Computed values

Within rev-vdW-DF2, atomic H adsorbed on Ru(0001) precovered with 9.8 CH per nm² (1.02 nm² cell) is found to have a shortest H-Ru distance (adsorbate H, surface Ru) of 1.84 Å.